DFT results

With rVV10, we obtain for Bi substituting for Mg in MgTiF6 (Fm-3m) (1 in 4) a total spin magnetic moment of the cell of 1 Bohr magnetons and a maximum site-projected spin moment of 0.298 Bohr magnetons. Calculations on Cu at the Cd position (Cu_Cd) in orthorhombic ordered Mg0.75Cd0.25O (#31) (site fraction 1/4) with r²SCAN+D3(BJ)-ATM yield a total spin magnetic moment of the cell of 1 Bohr magnetons and a maximum site-projected spin moment of 0.698 Bohr magnetons. With r²SCAN, we obtain for a neutral Ba vacancy (V_Ba) in cubic BaSrSi (#216) (cell size N_atoms = 24) (remark: doubtful: the moment doesn't fit the electron count, so bands are partly filled on this k-mesh) a total spin magnetic moment of the cell of 0.667 Bohr magnetons and a maximum site-projected spin moment of 0.066 Bohr magnetons. With r²SCAN, we obtain for Se at the Cl position (Se_Cl) in monoclinic MgO8Cl2 (#14) (site fraction 1/8) a total spin magnetic moment of the cell of 1 Bohr magnetons and a maximum site-projected spin moment of 0.641 Bohr magnetons. Calculations on C at the B position (C_B) in orthorhombic Li2B2S5 (#63) (site fraction 1/8) with PBEsol+D3(BJ) yield a total spin magnetic moment of the cell of 1 Bohr magnetons and a maximum site-projected spin moment of 0.188 Bohr magnetons. Calculations on Sn at the Ta position (Sn_Ta) in orthorhombic ordered K0.5Na0.5TaO3 (#38) (site fraction 1/6) with r²SCAN (remark: doubtful) yield a total spin magnetic moment of the cell of 0.500 Bohr magnetons and a maximum site-projected spin moment of 0.044 Bohr magnetons. With GGA-PBEsol, we obtain for Mo substituting for Mg in wurtzite MgTe (P63mc) (1 in 24) a total spin magnetic moment of the cell of 4 Bohr magnetons and a maximum site-projected spin moment of 2.760 Bohr magnetons. With HSE, we obtain for a neutral C vacancy (V_C) (site 2 of 3) in trigonal CrHfCN (#156) (cell size N_atoms = 48) a total spin magnetic moment of the cell of 33.78 Bohr magnetons and a maximum site-projected spin moment of 2.936 Bohr magnetons.